Calculated properties

[DFT-PBEsol] rhombohedral TlCu2BiCl6 [#148]: average volume per atom = 28.7 A^3/atom
[LAK] NbAu [P4/mmm]: average volume per atom = 18.2 A^3/atom
[LAK] hexagonal VPtAl [#194]: average volume per atom = 15.3 A^3/atom
[DFT-HSE06] monoclinic Cu2GeO3 [#8]: average volume per atom = 11.6 A^3/atom